DFT results

compound  symmetry  system  functional  energy of formation [eV]
BaH2O7Br2  C2/c  neutral Br vacancy, 24-atom cell, from the pure elements  DFT-PBEsol  1.14